ordered Ba₀.₅Sr₀.₅Sn₂ in F-43m, cubic / DFT-r2SCAN / average Bader charge of Ba: 1.14 e / average Bader charge of Sr: 1.36 e / average Bader charge of Sn: -0.62 e
Zr₅Si₃S in P6₃/mcm, hexagonal / DFT-r2SCAN / average Bader charge of Zr: 1.35 e / average Bader charge of Si: -1.77 e / average Bader charge of S: -1.41 e
CaCoIn4 in Pmma / DFT-r2SCAN / average Bader charge of Ca: 1.36 e / average Bader charge of Co: -0.60 e / average Bader charge of In: -0.19 e
LuPb2 in I4/mmm / DFT-r2SCAN / average Bader charge of Lu: 1.39 e / average Bader charge of Pb: -0.70 e
Nb₃Ru₄Zn in P4/mmm, tetragonal / DFT-r2SCAN / average Bader charge of Nb: 1.22 e / average Bader charge of Ru: -0.98 e / average Bader charge of Zn: 0.25 e
CsK₅I₆ in C2/m, monoclinic / r²SCAN+rVV10 / average Bader charge of Cs: 0.80 e / average Bader charge of K: 0.83 e / average Bader charge of I: -0.83 e
C₁₆H₁₃BrN₂O₃ in Cc, monoclinic / r²SCAN+rVV10 / average Bader charge of C: 0.18 e / average Bader charge of H: 0.20 e / average Bader charge of O: -1.21 e / average Bader charge of N: -0.84 e / average Bader charge of Br: -0.09 e
GdY2Pd3In3 in Amm2 / DFT-r2SCAN / average Bader charge of Gd: 1.52 e / average Bader charge of Y: 1.68 e / average Bader charge of Pd: -1.40 e / average Bader charge of In: -0.23 e
Rh2Cu in C2/m / DFT-r2SCAN / average Bader charge of Rh: -0.10 e / average Bader charge of Cu: 0.20 e
Ir₆CuGa₅ in Cmmm, orthorhombic / DFT-r2SCAN / average Bader charge of Ir: -0.81 e / average Bader charge of Cu: 0.35 e / average Bader charge of Ga: 0.91 e
CdBeSe₂ in Pmn2₁, orthorhombic / DFT-r2SCAN / average Bader charge of Cd: 0.81 e / average Bader charge of Be: 1.64 e / average Bader charge of Se: -1.22 e
AgBiCo₂F₈ in Cmmm, orthorhombic / r²SCAN+U / average Bader charge of Ag: 0.79 e / average Bader charge of Bi: 2.25 e / average Bader charge of Co: 1.56 e / average Bader charge of F: -0.77 e
Zn₂PaI₈ in C2/m, monoclinic / r²SCAN+rVV10 / average Bader charge of Zn: 0.80 e / average Bader charge of Pa: 2.09 e / average Bader charge of I: -0.46 e
Pb₂MgIrO₆ in P2₁/c, monoclinic / DFT-r2SCAN / average Bader charge of Pb: 1.48 e / average Bader charge of Mg: 1.77 e / average Bader charge of Ir: 2.19 e / average Bader charge of O: -1.15 e
Ag2USe3 in P21/m / r²SCAN+rVV10 / average Bader charge of Ag: 0.34 e / average Bader charge of U: 1.94 e / average Bader charge of Se: -0.87 e
Na₂Ge₂S₅ in Cmcm, orthorhombic / DFT-r2SCAN / average Bader charge of Na: 0.88 e / average Bader charge of Ge: 1.42 e / average Bader charge of S: -0.92 e